Simulation summary

[DFT-r2SCAN] MgZnTiGeN4 [I-4]: D_calc = 4.65 g/cm³, signed distance to the hull of all other phases (positive above) = 84 meV atom⁻¹, cohesive energy E_c = 4.73 eV/atom
[DFT-r2SCAN] BiGaO3 [Pc]: D_calc = 8.32 g/cm³, signed distance to the hull of all other phases (positive above) = 28 meV atom⁻¹, cohesive energy E_c = 4.40 eV/atom
[DFT-r2SCAN] MgAl3SiAs5 [C2221]: D_calc = 3.66 g/cm³, signed distance to the hull of all other phases (positive above) = 15 meV atom⁻¹, cohesive energy E_c = 3.68 eV/atom
[r2SCAN+rVV10] Tl2GeTe4 [Pnma]: D_calc = 7.05 g/cm³, signed distance to the hull of all other phases (positive above) = 29 meV atom⁻¹, cohesive energy E_c = 2.87 eV/atom
[DFT-r2SCAN] HfP2O7 (hafnium diphosphate) [P21/c]: D_calc = 3.96 g/cm³, signed distance to the hull of all other phases (positive above) = -117 meV atom⁻¹, cohesive energy E_c = 6.19 eV/atom; vs experiment: HfP2O7 (Pa-3): density = 4.278 g/cm³ (X-ray)
[DFT-r2SCAN] W2Mn3Os [P63/mmc]: D_calc = 14.74 g/cm³, signed distance to the hull of all other phases (positive above) = 113 meV atom⁻¹, cohesive energy E_c = 5.57 eV/atom, DOS at E_F = 0.73 per eV per atom
[DFT-PBEsol] Ba4ScO4 [I4/m]: D_calc = 5.87 g/cm³, signed distance to the hull of all other phases (positive above) = 190 meV atom⁻¹, DOS at E_F = 0.40 per eV per atom
[DFT-r2SCAN] CaGaO(BO3) [Ccc2]: D_calc = 3.26 g/cm³, signed distance to the hull of all other phases (positive above) = 10 meV atom⁻¹, cohesive energy E_c = 5.92 eV/atom
[r2SCAN+U] FeSbO4 (iron(III) antimonate) [I41md]: D_calc = 6.03 g/cm³, signed distance to the hull of all other phases (positive above) = -80 meV atom⁻¹; vs experiment: FeSbO4 (rutile, P42/mnm): density = 6 g/cm³ (powder)
[r2SCAN+U] Lu2Bi2Ti3O12 [P21/c]: D_calc = 7.92 g/cm³, signed distance to the hull of all other phases (positive above) = -3 meV atom⁻¹
[DFT-r2SCAN] CaCoGa2Al4 [P4/mmm]: D_calc = 4.10 g/cm³, signed distance to the hull of all other phases (positive above) = 30 meV atom⁻¹, cohesive energy E_c = 3.75 eV/atom, DOS at E_F = 0.35 per eV per atom
[DFT-r2SCAN] Ba5Pd6 [Cmmm]: D_calc = 6.83 g/cm³, signed distance to the hull of all other phases (positive above) = 38 meV atom⁻¹, cohesive energy E_c = 3.73 eV/atom, DOS at E_F = 0.17 per eV per atom
[rev-vdW-DF2] NH4Cl [P-43m]: D_calc = 1.59 g/cm³, signed distance to the hull of all other phases (positive above) = -80 meV atom⁻¹; vs experiment: NH4Cl (solid, Pm-3m): density = 1.527 g/cm³ (298 K, cubic)
[DFT-r2SCAN] Cs3In2As3 [Cmme]: D_calc = 4.42 g/cm³, signed distance to the hull of all other phases (positive above) = 33 meV atom⁻¹, cohesive energy E_c = 2.51 eV/atom
[r2SCAN+U] Ni5SiO8 [C2/m]: D_calc = 5.52 g/cm³, signed distance to the hull of all other phases (positive above) = 79 meV atom⁻¹
[DFT-r2SCAN] PbMg4GeV2O12 [I212121]: D_calc = 4.71 g/cm³, cohesive energy E_c = 5.40 eV/atom
[DFT-r2SCAN] TaVP4 [Pmc21]: D_calc = 6.48 g/cm³, signed distance to the hull of all other phases (positive above) = 87 meV atom⁻¹, cohesive energy E_c = 4.97 eV/atom, DOS at E_F = 0.26 per eV per atom
[r2SCAN+rVV10] Mg3Cd4SnTe8 [R3m]: D_calc = 4.92 g/cm³, signed distance to the hull of all other phases (positive above) = 71 meV atom⁻¹, cohesive energy E_c = 2.75 eV/atom
[DFT-r2SCAN] NbMoN [I41md]: D_calc = 8.93 g/cm³, signed distance to the hull of all other phases (positive above) = 212 meV atom⁻¹, cohesive energy E_c = 6.30 eV/atom, DOS at E_F = 0.35 per eV per atom
[r2SCAN+U] orthorhombic YFeO3 [Pnma]: D_calc = 5.67 g/cm³, signed distance to the hull of all other phases (positive above) = -12 meV atom⁻¹; vs experiment: density = 5.667 g/cm³ (perovskite, from unit-cell volume)
[r2SCAN+rVV10] BaPr5P4 [P-3m1], nonmagnetic calculation: D_calc = 5.07 g/cm³, DOS at E_F = 0.351 per eV per atom
[DFT-r2SCAN] PdF2-type cobalt difluoride: D_calc = 5.06 g/cm³, signed distance to the hull of all other phases (positive above) = 29 meV atom⁻¹, cohesive energy E_c = 4.38 eV/atom; vs experiment: CoF2 (P42/mnm): cohesive energy = 4.37 eV per atom (heats of formation); CoF2 (tetragonal, P42/mnm): density = 4.46 g/cm³
[r2SCAN+rVV10] Cs3In13As10 [R3m]: D_calc = 5.68 g/cm³, signed distance to the hull of all other phases (positive above) = 33 meV atom⁻¹, cohesive energy E_c = 2.96 eV/atom
[r2SCAN+U] Cr2TeO6 [P42/mnm]: D_calc = 5.79 g/cm³, signed distance to the hull of all other phases (positive above) = -124 meV atom⁻¹
[r2SCAN+rVV10] NiPd3Cu3H3 [I4mm]: D_calc = 9.89 g/cm³, signed distance to the hull of all other phases (positive above) = 46 meV atom⁻¹, cohesive energy E_c = 3.81 eV/atom, DOS at E_F = 0.27 per eV per atom
[DFT-r2SCAN] Li3Ti4NbO12 [R3]: D_calc = 4.10 g/cm³, signed distance to the hull of all other phases (positive above) = 14 meV atom⁻¹, cohesive energy E_c = 6.24 eV/atom
[DFT-r2SCAN] MgMoN2 [P63/mmc]: D_calc = 6.38 g/cm³, signed distance to the hull of all other phases (positive above) = -217 meV atom⁻¹, cohesive energy E_c = 5.30 eV/atom
[DFT-r2SCAN] AgMg2ScS4 [P2/m]: D_calc = 3.71 g/cm³, signed distance to the hull of all other phases (positive above) = 70 meV atom⁻¹, cohesive energy E_c = 4.25 eV/atom
[r2SCAN+U] CsVO3 (caesium metavanadate) [Pbcm]: D_calc = 3.96 g/cm³, signed distance to the hull of all other phases (positive above) = -23 meV atom⁻¹
[r2SCAN+rVV10] Bi2SbTe [R-3m]: D_calc = 8.57 g/cm³, signed distance to the hull of all other phases (positive above) = 84 meV atom⁻¹, cohesive energy E_c = 2.64 eV/atom, DOS at E_F = 0.73 per eV per atom
[DFT-r2SCAN] MgCdSi2AsP3 [P1]: D_calc = 3.47 g/cm³, cohesive energy E_c = 3.53 eV/atom
[DFT-r2SCAN] Mn3InO6 [Ia-3]: D_calc = 5.56 g/cm³, signed distance to the hull of all other phases (positive above) = 34 meV atom⁻¹, cohesive energy E_c = 4.90 eV/atom